DFT results

RPBE//rev-vdW-DF2 predicts that the decomposition of surface-bound SiH2Cl2 to surface-bound SiH2Cl and chlorine adatom on Cu(111) has an energy of the transition state relative to the gas-phase reactant of 1.00 eV.